Q: What does r2SCAN+rVV10//rev-vdW-DF2 give for the reaction Mo(C6H6)2* + O* → Mo(C6H6)* + cyclo[CH(O)CHCHCHCHCH]* on Mo(321) (remark: the same calculation in rev-vdW-DF2 missed its lab check; a much lower path may exist; only an estimate, as no saddle converged)?
A: The activation barrier from the separately adsorbed reactants is 2.18 eV.

Task: estimate the RPBE//rev-vdW-DF2 result for the reaction cyclo[C(CHCH2)CHCHCHCHCH]* + O* → cyclo[C(CHCH)CHCHCHCHCH]* + OH* on Ru(10-11).
Answer: activation barrier from the separately adsorbed reactants 1.50 eV